DFT results

Al₂ZnLaSi (I4mm, no. 107) was studied in PET-OMAD-S (machine-learned potential), where its E_form equals -0.4 eV/atom.